Calculated properties

amorphous SiO2 with 4.1 OH per nm², tricarbonyl(trimethylenemethane)ruthenium adsorbed on a full inhibitor layer of CF3COOH (bound by CF3COOH + OH* → C2O2F3* + H2O; 3.4 per nm²), 1.45 nm² cell; transition-state theory on ωB97M-V//r2SCAN+rVV10 (remark: not checked against measurements; one patch of a glass that a learned potential made; the slab has a lower form; with estimated vibrations); Arrhenius activation energy E_a,des for desorption of the intact molecule, T = 250 °C: 0.51 eV; log10[k_des,mol (s⁻¹)] at 150 °C: 11.5; log10[k_des,mol (s⁻¹)] at 250 °C: 12.7